Calculated properties

At the HSE06 level, Be₄P₆N₁₂S (space group P1) shows a computed band gap of 4.5 eV. According to HSE06+D3, CuAlSiSe₄ (space group I4̄) has a computed band gap of 3.1 eV. According to r²SCAN+rVV10, YAgPo₂ (space group P4̄2₁m) has a computed band gap of 0.7 eV. According to HSE06, MgGaAlTe₄ (space group I4̄) has a computed band gap of 2.1 eV. At the HSE06 level, YBiF₆ (space group Pmn2₁) shows a computed band gap of 7.0 eV. At the r2SCAN level, ThNiCu (space group P6̄m2) shows a computed band gap of 0.0 eV. At the HSE06 level, LiBeN (space group P2₁/c) shows a computed band gap of 3.2 eV. At the HSE06 level, CsLiWO₄ (space group C222₁) shows a computed band gap of 6.2 eV. At the HSE06 level, Zn₃AsI₃ (space group Pm) shows a computed band gap of 2.4 eV. At the HSE06+D3 level, AgScP₂S₆ (space group P3̄1c) shows a computed band gap of 3.0 eV. According to HSE06, ZrCl₄ (space group Pca2₁) has a computed band gap of 4.8 eV. According to r²SCAN+rVV10, LuHSe (space group P6̄m2) has a computed band gap of 1.8 eV. According to HSE06+D3, 2H-AlP has a computed band gap of 2.6 eV. Experiment gives AlP (zinc blende, F-43m) a band gap of 2.43 eV (298 K). According to HSE06, K₃Cu₃Se₂S (space group Cmcm) has a computed band gap of 1.5 eV. According to r²SCAN+rVV10, LiSb₃O₈ (space group Cmmm) has a computed band gap of 1.7 eV. At the HSE06 level, RuCO3 (space group R-3c) shows a computed band gap of 2.9 eV.